clean Pt(111), ordered monolayer of the carboxylic acid C13H10O2 (R-COOH → RCOO* + ½ H2, R = biphenyl-4-yl)
functional: BEEF-vdW on rev-vdW-DF2 geometries
remark: this kind of calculation missed its lab check
surface coverage that minimizes the energy per molecule (out of 3.75, 4.28 and 5): 4.28 molecules/nm²

bare AlN(10-10), ordered monolayer of the thiol C4H10S (R-SH → RS* + H*, R = butyl, H* on a surface anion)
functional: optB88-vdW on rev-vdW-DF2 geometries
remark: this kind of calculation missed its lab check
surface coverage that minimizes the energy per molecule (out of 2.59, 3.24 and 4.32): 3.24 molecules/nm²

clean β-Ga₂O₃(010), ordered monolayer of the amine C8H19N (R-NH2 → RNH2*, R = octyl)
functional: r2SCAN+rVV10 on rev-vdW-DF2 geometries
remark: this kind of calculation missed its lab check; at one density or more, includes a rearrangement of the surface
surface coverage that minimizes the energy per molecule (out of 1.46, 2.91 and 4.37): 1.46 molecules/nm²

bare Ir(111), ordered monolayer of the phosphonic acid C18H39O3P (R-PO(OH)2 → RPO3* + H2, R = octadecyl)
functional: r2SCAN+rVV10 on rev-vdW-DF2 geometries
remark: this kind of calculation missed its lab check
surface coverage that minimizes the energy per molecule (out of 3.93, 4.49 and 5.24): 4.49 molecules/nm²

bare (110) surface of RuAl, ordered monolayer of the sulfonic acid C6H6O3S (R-SO3H → RSO3* + ½ H2, R = phenyl)
functional: rev-vdW-DF2
remark: this kind of calculation missed its lab check; r2SCAN+rVV10's magnetism here may be an artefact; at one density or more, a ring has leant over, and binds through its carbons
surface density that minimises the energy per molecule, of the two values 3.19 and 3.99: 3.19 molecules/nm²

bare Ti(0001), ordered monolayer of the carboxylic acid C13H26O2 (R-COOH → RCOO* + ½ H2, R = dodecyl)
functional: optB88-vdW on rev-vdW-DF2 geometries
remark: this kind of calculation missed its lab check; r2SCAN+rVV10's magnetism here may be an artefact; at one density or more, a carboxylate has bent over, and binds through its carbon too; at one density or more, without spin, though the layer may be magnetic
surface coverage that minimizes the energy per molecule (out of 3.85, 4.49 and 5.39): 4.49 molecules/nm²

clean Ni(111), ordered monolayer of the carboxylic acid C9H18O2 (R-COOH → RCOO* + ½ H2, R = octyl)
functional: rev-vdW-DF2
remark: this kind of calculation missed its lab check
surface coverage that minimizes the energy per molecule (out of 3.85, 4.81 and 5.5): 4.81 molecules/nm²

diamond(111) surface whose top C atoms each carry one H, ordered monolayer of the alkyne C14H26 (C-H* + R-C≡CH → C-CH=CHR*, R = dodecyl)
functional: rev-vdW-DF2
remark: this kind of calculation missed its lab check
surface coverage that minimizes the energy per molecule (out of 3.65, 4.56 and 5.21): 4.56 molecules/nm²

bare wurtzite ZnO(10-10), ordered monolayer of the carboxylic acid C7H5F9O2 (R-COOH → RCOO* + H*, R = 1H,1H,2H,2H-perfluorohexyl, H* on a surface anion)
functional: r2SCAN+rVV10 on rev-vdW-DF2 geometries
remark: this kind of calculation missed its lab check
surface coverage that minimizes the energy per molecule (out of 1.99, 2.39 and 2.98): 1.99 molecules/nm²

clean Ta(110), ordered monolayer of the thiol C12H10S (R-SH → RS* + ½ H2, R = biphenyl-4-yl)
functional: rev-vdW-DF2
remark: this kind of calculation missed its lab check; at one density or more, a packing with broken molecules is lower, so the layer may not last
surface coverage that minimizes the energy per molecule (out of 3.72, 4.35 and 5.21): 3.72 molecules/nm²

clean Rh(111), ordered monolayer of the alcohol C8H18O (R-OH → RO* + ½ H2, R = octyl)
functional: r2SCAN+rVV10 on rev-vdW-DF2 geometries
remark: this kind of calculation missed its lab check
surface coverage that minimizes the energy per molecule (out of 4.02, 4.6 and 5.36): 4.02 molecules/nm²

clean Co(0001), ordered monolayer of the carboxylic acid C7H5F9O2 (R-COOH → RCOO* + ½ H2, R = 1H,1H,2H,2H-perfluorohexyl)
functional: BEEF-vdW on rev-vdW-DF2 geometries
remark: this kind of calculation missed its lab check
surface coverage that minimizes the energy per molecule (out of 2.72, 3.17 and 3.81): 3.17 molecules/nm²

bare rutile SnO2(110), ordered monolayer of the phosphonic acid C11H25O3P (R-PO(OH)2 → RPO3H* + H*, R = undecyl, H* on a surface anion)
functional: BEEF-vdW on rev-vdW-DF2 geometries
remark: this kind of calculation missed its lab check; sensitive to the slab's thickness; at one density or more, not every molecule is bonded to the surface; at one density or more, a proton has passed between the heads, so the equation gives their average form; at one density or more, protons moved, so the layer isn't quite the equation's product
surface coverage that minimizes the energy per molecule (out of 2.33, 3.11 and 4.66): 2.33 molecules/nm²

clean W(110), ordered monolayer of the carboxylic acid C12H22O2 (R-COOH → RCOO* + ½ H2, R = undec-10-enyl)
functional: rev-vdW-DF2
remark: this kind of calculation missed its lab check; at one density or more, a carboxylate has bent over, and binds through its carbon too
surface coverage that minimizes the energy per molecule (out of 3.54, 4.04 and 4.72): 3.54 molecules/nm²